First-principles data

Ta4SiO12 in No. 82, temperature: 1200 by PET-MAD corrected by r²SCAN, by classical dynamics at 300 K => coefficient of linear thermal expansion (CLTE) at 300 K from MD simulations using a DFT-corrected machine-learning potential 4.0 ppm/°C
zircon-type NdVO4, temperature: 1200 by PET-OMat corrected by r²SCAN, by classical dynamics at 300 K => coefficient of linear thermal expansion (CLTE) at 300 K from MD simulations using a DFT-corrected machine-learning potential 4.9 ppm/°C
AlVO4 in No. 2, temperature: 800 by PET-MAD corrected by r²SCAN, by classical dynamics at 300 K => coefficient of linear thermal expansion (CLTE) at 300 K from MD simulations using a DFT-corrected machine-learning potential 6.2 ppm/°C
HoVO4 in No. 141 by PET-OMat corrected by r²SCAN, by classical dynamics at 300 K => coefficient of linear thermal expansion (CLTE) at 300 K from MD simulations using a DFT-corrected machine-learning potential 6.1 ppm/°C